Computed values

a bilayer of WSSe (Se-W-S from the bottom) on WSSe (S-W-Se from the bottom) sliding from AbA BcB to AbA CaC stacking, under a vertical pressure of 1 GPa, sites lettered from the bottom, anions in capitals / optB86b-vdW (remark: not checked against measurements; sensitive to the choice of valence shells) / shear DW energy (FK model): 1.089 eV/nm / EDW (tensile wall, FK model): 1.714 eV/nm / tensile domain wall thickness in the FK model: 5.85 nm